Within r2SCAN with spin–orbit coupling, electrons in tetragonal cesium strontium chloride is found to have a thermopower S with 1e+18 carriers/cm³ at 900 K of -530 uV/K, a thermopower S with 1e+19 carriers/cm³ at 900 K of -334 uV/K and a thermopower S with 1e+20 carriers/cm³ at 900 K of -157 uV/K.
Electrons in BaAs2P (No. 12) was studied in HSE06 with spin–orbit coupling, where its thermopower S with 1e+18 carriers/cm³ at 900 K equals -505 uV/K, its thermopower S with 1e+19 carriers/cm³ at 900 K equals -374 uV/K, its thermopower S with 1e+20 carriers/cm³ at 900 K equals -189 uV/K and its thermopower S with 1e+21 carriers/cm³ at 900 K equals -87 uV/K.
Electrons in RbAu(SeO4)2 (C2/m) was studied in r2SCAN with spin–orbit coupling, where its thermopower S with 1e+18 carriers/cm³ at 900 K equals -774 uV/K, its thermopower S with 1e+19 carriers/cm³ at 900 K equals -575 uV/K, its thermopower S with 1e+20 carriers/cm³ at 900 K equals -376 uV/K and its thermopower S with 1e+21 carriers/cm³ at 900 K equals -171 uV/K.
Within r2SCAN with spin–orbit coupling, electrons in CaCd2As2 (No. 164) (remark: The undoped crystal's own electrons and holes change the coefficient by 10 μV/K or more up to 10¹⁸ per cm³ at 900 K, and the second set's often at heavier doping and lower temperature too. Those values hang on the gap, and on giving electrons and holes the same relaxation time. r2SCAN usually makes a gap too narrow. HSE06 gives these bands a gap of 0.87 eV) is found to have a thermopower S with 1e+18 carriers/cm³ at 900 K of -400 uV/K, a thermopower S with 1e+19 carriers/cm³ at 900 K of -251 uV/K and a thermopower S with 1e+20 carriers/cm³ at 900 K of -131 uV/K.